When Hf4TaC5 in I4/m is calculated with DFT-PBE, the density of states within about 0.4 eV of the Fermi energy is 0.185 states/eV per atom.